DFT results

compound  symmetry  case  method  remark  result
BiTi  P6$_3$/mmc, no. 194  started as P63/mmc  OFR2  -  atomic volume 23 Å^3/atom
Ni$_3$Pd$_2$Fe$_3$Mn$_2$  P4/mmm, no. 123  -  PET-OMat-S (machine-learned potential)  -  lowest zone-centre optic mode frequency (negative when imaginary) 58.96 cm^-1
WYO$_4$  I4$_1$/a, no. 88  at 3 GPa  r²SCAN  -  atomic volume 12 Å^3/atom
C$_{14}$H$_8$O$_2$  P2$_1$/c, no. 14  at 1.5 GPa  r²SCAN  -  calculated lowest direct band-gap energy E$_{dir}$ 2.228 eV
Ti$_3$SrBa$_2$O$_9$  Amm2, no. 38  -3% biaxial strain in the (010) plane  MACE-MPA-0 (machine-learned potential)  -  atomic volume 13 Å^3/atom
URuB4  Cmmm  +1% uniaxial strain along [001]  r2SCAN+rVV10  -  DOS within ~0.4 eV of E$_F$ 0.829 states/eV per atom; total energy per atom referenced to zero strain 1.213 meV atom⁻¹; σ (uniaxial, tension positive) 3.586 GPa
SnCo$_2$Ni$_5$  I4/mmm, no. 139  -  MS-B86bl  doubtful: it includes the strain energy of another functional's geometry  formation enthalpy -0.1 eV/atom
BaSi7P10  P1  +1.6% biaxial strain in the (001) plane  PBE0  -  calculated VBM–CBM gap 2.1 eV